Calculated properties

[r²SCAN-D4//ωB97X-D3(BJ)] gaseous BiI2⁻, triplet, anion of: bismuth diiodide: singlet–triplet electronic energy gap (ES − ET) = 0.41 eV
[PBE0-D3(BJ)//ωB97X-D3(BJ)] gaseous TaCl(NMe2)⁺, triplet, cation of: chloro(dimethylamido)tantalum (remark: the singlet is spin-contaminated, so the true gap may differ much; a ground state's spin is unsure): singlet–triplet electronic energy gap (ES − ET) = 0.09 eV
[B2GP-PLYP-D3(BJ)//ωB97X-D3(BJ)] gaseous Mo(CO)(PMe3), name: carbonyl(trimethylphosphine)molybdenum (remark: the singlet is spin-contaminated, so the true gap is probably about twice this; spin-contaminated): singlet–triplet electronic energy gap (ES − ET) = 0.12 eV
[PBE0-D3(BJ)//ωB97X-D3(BJ)] gaseous In(NH3)⁻, triplet, in loosely held pieces, anion of: ammineindium (remark: the singlet is spin-contaminated, so the true gap is probably about twice this): singlet–triplet electronic energy gap (ES − ET) = 0.16 eV
[PBE0-D3(BJ)//ωB97X-D3(BJ)] gaseous Zr(OEt)⁻, triplet, anion of: ethoxozirconium (remark: the singlet is spin-contaminated, so the true gap is probably about twice this): singlet–triplet electronic energy gap (ES − ET) = 0.26 eV
[PBE0-D3(BJ)//ωB97X-D3(BJ)] gaseous Mg(NMe2)⁺, triplet, cation of: (dimethylamido)magnesium (remark: a ground state's spin is unsure): singlet–triplet electronic energy gap (ES − ET) = 0.24 eV
[PBE0-D3(BJ)//ωB97X-D3(BJ)] gaseous WO(OMe)⁺, triplet, cation of: methoxooxotungsten (remark: the singlet is spin-contaminated, so the true gap may differ much; a ground state's spin is unsure): singlet–triplet electronic energy gap (ES − ET) = 0.17 eV
[ωB97M-V//ωB97X-D3(BJ)] gaseous TaH2Cl2⁻, triplet, anion of: dichlorodihydridotantalum (remark: the singlet is spin-contaminated, so the true gap is probably about twice this): singlet–triplet electronic energy gap (ES − ET) = 0.27 eV
[ωB97M-V//ωB97X-D3(BJ)] gaseous MoF3⁺, triplet, cation of: molybdenum trifluoride (remark: the singlet is spin-contaminated, so the true gap is probably about twice this): singlet–triplet electronic energy gap (ES − ET) = 0.30 eV
[ωB97M-V//ωB97X-D3(BJ)] gaseous NiO(OH)⁻, triplet, anion of: hydroxooxonickel (remark: the singlet is spin-contaminated, so the true gap is probably about twice this): singlet–triplet electronic energy gap (ES − ET) = 0.53 eV
[ωB97M-V//ωB97X-D3(BJ)] gaseous IO⁺, triplet, cation of: iodine monoxide (remark: the singlet is spin-contaminated, so the true gap is probably about twice this): singlet–triplet electronic energy gap (ES − ET) = 0.36 eV
[ωB97M-V//ωB97X-D3(BJ)] gaseous Zr(OMe)⁻, triplet, anion of: methoxozirconium (remark: the singlet is spin-contaminated, so the true gap is probably about twice this): singlet–triplet electronic energy gap (ES − ET) = 0.31 eV